DFT results

O vacancy with added H near the amorphous HfO2/amorphous InGaZn4O7 interface (5.4 Å deep in a-HfO2, measured from interface 1) was studied in TASK (remark: one site in one model; shallow levels aren't counted; the passivant doesn't stay bonded at the defect; the defect moves or rebonds away from this site), where its charge state stable throughout the band gap of amorphous InGaZn4O7 equals 3 e. Within HISS, V_O with 2 added F near the a-Al2O3/a-InGaZn4O7 interface (0.7 Å deep in a-Al2O3, measured from interface 1) (remark: one site in one model; shallow levels aren't counted) is found to have a charge state stable throughout the band gap of amorphous InGaZn4O7 of 0.00 e.